We ran PBEsol on the solute Cu on the (111) surface of Ir in Fm-3m (unreconstructed, with the B step (close-packed, with a triangular microfacet), on the vicinal (332) surface with terraces 12.5 Å wide, one Cu per 8.1 Å of step, with Cu in place of a top-layer Ir atom in the terrace's middle) (remark: converged only to about 0.04 eV) and found that its work-function shift Δφ with respect to the clean surface is -0.06 eV.
We ran PBEsol on the solute element Ag at the (110)-oriented free surface of W in Im$\bar{3}$m, no. 229 (unreconstructed vicinal (5 4 $\bar{1}$) surface, steps along [1$\bar{1}$1], terrace width 11.6 Å, one Ag per 8.2 Å of step length, Ag substituting for a surface-layer W atom at the foot of the step) (remark: converged only to about 0.04 eV) and found that its work-function shift Δφ with respect to the clean surface is 0.00 eV.